DFT results

formula; system; method; Ag 5s character of the excess-electron orbital in the relaxed anion [%]; RMS radius of the excess-electron orbital in the relaxed anion [Å]
gaseous Ag(N2); name: (dinitrogen)silver; ωB97M-V//ωB97X-D3(BJ); 100; 2.3